Compound, Symmetry, System, Method, Remark, Substitution energy [eV]
Ge2Si, P21/m, "P substituting for Si, 1 in 8", rVV10, doubtful: it includes the strain energy of another functional's geometry, 0.15
Hg1 K4 P2, "R-3m, rhombohedral", "potassium-site sodium (10-fold site), 1 of 16 replaced", LAK, doubtful: it includes the strain energy of another functional's geometry, 0.30
Ba4Se3S5, P1, "Sb substituting for S (site 4 of 5), 1 in 15", PET-OMAD-S+D3(BJ) (machine-learned potential), -, 1.79
Al4 Ni1 Zn1, "I422, tetragonal", "nickel-site copper, 1 of 4 replaced", PET-OMat-S (machine-learned potential), -, 0.90
ordered W0.5Mo0.5O3, "P4mm, tetragonal", "oxygen-site nitrogen (next to 1 Mo), 1 of 24 replaced", PBE, doubtful: it includes the strain energy of another functional's geometry, 4.35
C2 Si1 Ti1, "P3m1, trigonal", "titanium-site indium (site 2 of 3), 1 of 9 replaced", r2SCAN, doubtful: it includes the strain energy of another functional's geometry, 3.61
Ba4 Nb2 O9, "P63/m, hexagonal", "barium-site potassium (site 3 of 3), 1 of 8 replaced", LDA, doubtful: it includes the strain energy of another functional's geometry, 4.58
I1 K3 Mo2 O7, "P63/mmc, hexagonal", "molybdenum-site tungsten, 1 of 4 replaced", revPBE, doubtful: it includes the strain energy of another functional's geometry, -0.51
WMo2, I4/mmm, "Nb substituting for W, 1 in 9", PBEsol, -, -0.41
Nb1 O5 Ta1, "Pmc21, orthorhombic", "oxygen-site chlorine (next to 1 Nb and 2 Ta), 1 of 20 replaced", PBEsol, -, 2.87
Al5 Cu3 Ru2, "P4/mmm, tetragonal", "aluminum-site zinc (next to 6 Al and 8 Ru), 1 of 20 replaced", PBE, doubtful, 1.48
rhombohedral aluminum fluoride, -, "aluminum-site gallium, 1 of 8 replaced", LDA, doubtful: it includes the strain energy of another functional's geometry, 4.03